gaseous PbH3, name: lead trihydride; ωB97M-V//ωB97X-D3(BJ); lead 6p content of the orbital vacated by vertical electron removal: 66 %; hydrogen 1s content of the orbital vacated by vertical electron removal: 18 %; lead 6s content of the orbital vacated by vertical electron removal: 12 %; hole-orbital RMS radius (vertical ionisation): 1.8 Å